{"compound": "TiZnAl17As19", "space_group": "P1", "method": "r2SCAN+rVV10", "incompressibility [GPa]": 77}
{"compound": "Li10Lu10O19", "space_group": "P2", "method": "r2SCAN meta-GGA", "incompressibility [GPa]": 108}